Calculations on Li3RhPd2 in P-6m2 with DFT-r2SCAN yield a mean atomic volume of 13.5 A^3/atom.